compound & system & theory & remark & Zn 2p3/2 BE (vs. E$_{vac}$ of the adsorbate-free surface, one-point calibration to experiment) [eV] \\
\hline
pristine wurtzite ZnO(10$\bar{1}$0) & surface Zn atom (bonded to 3 O, and to O of the adsorbate; 0.1 Å above the adsorbate-free surface's top heavy atom) beside the adsorbed product of the step MeOH → OMe* + H* (MeOH dissociates at a bond to H), coverage 0.75 per nm² & r2SCAN ΔSCF on r2SCAN+rVV10 geometries & its calibration, in a metal, may not carry over; the product may have lower forms & 1026.19 \\